Computed values

* SnZn$_{2}$GeP$_{4}$ in I-4, no. 82, +3.6% shear, axes [100] and [001]: r²SCAN static relative permittivity 12.7
* ordered BeS$_{0.5}$Te$_{0.5}$ in I-42d, no. 122, +1.2% isotropic strain within the (001) plane: PBEsol static relative permittivity 8.5
* YLa$_{3}$S$_{6}$ in P3m1, no. 156, -0.5% isotropic strain within the (11-20) plane: r²SCAN static relative permittivity 19.0
* CsCl$_{2}$ in I4/mmm, no. 139: r²SCAN static relative permittivity 9.2
* Cs$_{3}$F$_{2}$Cl in P-3m1, no. 164: PBEsol static relative permittivity 8.8
* NaKRbCsS$_{2}$ in Pmm2, no. 25: r2SCAN+D3(BJ) static relative permittivity 9.5
* LiAlSe2 in I-42d: PBEsol static relative permittivity 7.5
* ordered Hg$_{0.25}$Mg$_{0.75}$Se in Amm2, no. 38: PBEsol (remark: doubtful) static relative permittivity 10.2
* In$_{2}$ScCu$_{3}$O$_{6}$ in C2/m, no. 12: PBEsol (remark: doubtful: it relaxed to a cell whose proportions differ from the given one's by over 8%) static relative permittivity 10.6
* GaPSSe$_{3}$ in P1, no. 1, (001) plane strained biaxially by +1.5%, remaining dimensions unchanged: PBEsol static relative permittivity 10.3
* BaNa$_{4}$Sb$_{2}$ in R-3m, no. 166: PBEsol (remark: doubtful) static relative permittivity 21.7
* CsCaP in P4/nmm, +0.5% biaxial strain in the (001) plane: r²SCAN static relative permittivity 11.7
* AgZn2AlS4 in I-42m: r2SCAN+D4 static relative permittivity 8.2
* PdNa$_{2}$H$_{6}$ in Fm-3m, no. 225, under uniaxial strain of +2% in the [001] direction: r2SCAN+D3(BJ) static relative permittivity 6.8
* ordered Mg$_{0.5}$Zn$_{0.5}$S in I-42d, no. 122, under 1 GPa: r²SCAN static relative permittivity 7.2
* CaHfO$_{3}$ (calcium hafnium oxide) in C2/m, no. 12: PBEsol static relative permittivity 12.8